Computed values

r2SCAN predicts that YIrPO (P4/nmm) has an interband ε2 (0.5 eV) of 0.19, an interband ε2 (0.75 eV) of 3.1, an interband ε2 (1 eV) of 3.8, an interband ε2 (1.25 eV) of 4.3, an interband ε2 (1.5 eV) of 4.9 and an interband ε2 (2 eV) of 6.0.
r2SCAN gives PdPtZn4 (C2/m, monoclinic) an interband ε2 (3 eV) of 9.4 and an interband ε2 (5 eV) of 6.7.
r2SCAN predicts that Hf4CuInN2 (P-6m2, hexagonal) has an interband ε2 (0.5 eV) of 39, an interband ε2 (0.75 eV) of 25, an interband ε2 (1 eV) of 29, an interband ε2 (1.25 eV) of 39, an interband ε2 (1.5 eV) of 34 and an interband ε2 (2 eV) of 17.
r2SCAN gives RbB6 (Pm-3m, cubic) an interband ε2 (3 eV) of 3.4 and an interband ε2 (5 eV) of 3.1.